Calculated properties

We ran PBEsol on HSE06 geometries on a fluorine interstitial complexed with germanium on the zirconium site in monoclinic zirconium(IV) oxide (charge 0, spin 1/2, about C1 symmetry, nucleus: Zr with 7 O at 2.08 to 2.36 Å and 1 F at 2.15 Å, 2.21 Å from the atom with the most spin) (remark: a lower, rearranged state exists; the isotropic part is numerically unsure by about 3 MHz; the isotropic part lacks core polarization) and found that its a_iso(⁹¹Zr) is 10.3 MHz. We ran r2SCAN on HSE06 geometries on lanthanum on the hafnium site complexed with aluminum on the hafnium site in hafnium zirconate (Pc, no. 7) (polar orthorhombic phase, Hf and Zr in alternate (001) planes, charge -1, spin 1/2, about C1 symmetry, nucleus: Zr with 7 O at 2.06 to 2.29 Å, 3.55 Å from the atom with the most spin) (remark: this charge is never the stable one; the isotropic part is numerically unsure by about 3 MHz; the isotropic part lacks core polarization; in a test radical the isotropic part was over 25% off the all-electron value) and found that its a_iso(⁹¹Zr) is 3.95 MHz.